DFT results

When orthorhombic OSc2Se2 [Pnma] is calculated with DFT-HSE06, the enthalpy of formation is -2.51 eV/atom.

When arsenopyrite-type RuSbTe [P21/c] is calculated with r2SCAN+rVV10, the modulus of rigidity is 83 GPa and the Young's modulus is 203 GPa.

When monoclinic Ga2O7Ti2 [C2/m] is calculated with DFT-HSE06, the highest Γ-point phonon frequency without LO–TO splitting (HSE06) is 946 cm⁻¹.

When a (111)-oriented surface of orthorhombic Rh5Zr3 [Cmcm] is calculated with DFT-r2SCAN, the surface energy per unit area is 1.99 J/m².

We ran DFT-r2SCAN on the (111) surface of L12 ScAl3 [Pm-3m] and found that its work function φ is 4.37 eV.

When Ca3(BO3)P [P63/mmc] is calculated with r2SCAN+rVV10, the modulus of rigidity is 50 GPa and the Young's modulus is 123 GPa.

We ran DFT-r2SCAN on monoclinic CuSc2Si2 [C2/m] and found that its average volume per atom is 16.5 Å^3/atom.

When ST12 germanium is calculated with DFT-r2SCAN, the BTE-calculated LTC along the a axis at 300 K using r2SCAN is 19.35 W m-1 K-1, the lattice thermal conductivity along the b axis at 300 K (BTE, r2SCAN) is 19.35 W m-1 K-1, the κ_L along c at 300 K (r2SCAN-BTE) is 13.89 W m-1 K-1, the mean free path above which phonons carry half of the heat at 300 K (Boltzmann transport, r²SCAN) is 368.3 nm, the r2SCAN-BTE orientationally averaged lattice thermal conductivity at 300 K in the isotopically pure limit is 18.18 W m-1 K-1 and the proportion of heat-carrying phonon scattering due to four-phonon interactions in an r2SCAN BTE calculation at 300 K is 5.8 %. As measured, Ge (Fd-3m) has a thermal conductivity of 0.58 W/(cm K) (300 K, intrinsic).

We ran DFT-r2SCAN on tetragonal Ga2MgY2 [P4/mbm] and found that its total magnetic moment per atom is 0.00 μ_B/atom.

When a (100)-oriented surface of monoclinic GeNaO5Sb [C2/c] is calculated with r2SCAN+rVV10, the IP is 6.90 eV.

When orthorhombic Ga2O4Pb [Ama2] is calculated with Meep, on r2SCAN+rVV10 with the gap of HSE06, the wire-grid polarisation extinction ratio for 248 nm light is 6.5 dB and the wire-grid polarizer transmittance at 248 nm is 79 %.

When orthorhombic Ge2MnSe4 [Pnma] is calculated with DFT-r2SCAN, the enthalpy of formation is -0.43 eV/atom.